Calculated properties

Q: What does HSE06 give for an oxygen vacancy (VO) in RbZn4(BO3)3 (P2/c, No. 13) (site 4g at 0.04 0.25 0.89) (remark: further charges may be stable)?
A: The ε(0/2+) − E_v is 2.13 eV and the E_c − ε(0/2+) is 2.64 eV.

Task: estimate the r2SCAN result for the (121) surface of Ca3GeO (Pnma) (ending in 4 Ca over Ca) (remark: The ionisation energy lies outside the usual range, so it may be wrong).
Answer: energy separation of unfilled surface states below the conduction-band bottom 0.27 eV and direction-averaged surface stress (tensile positive) 0.8 N/m

Q: What does r2SCAN give for a (110)-oriented surface of SrLaO2(O2) (Cm, No. 8) (terminated by La over O, from the bulk band edges)?
A: The E_vac − E_CBM is 2.4 eV.

Q: What does r²SCAN+rVV10 with HSE06 band edges give for a palladium vacancy (VPd) in PdGeS3 (C2/m, No. 12)?
A: The zero-phonon line energy E_ZPL for capture of an electron by the defect with charge 0 is 1.41 eV, the reorganisation energy λ for electron capture by a centre of charge 0 is 0.98 eV, the ⟨ħω⟩ (e⁻ capture, initial q = 0) is 28 meV, the lower-bound Huang-Rhys factor for capture of an electron by the defect with charge 0 is 35.3 and the classical NMP barrier (e⁻ capture, initial charge state 0) is 0.05 eV.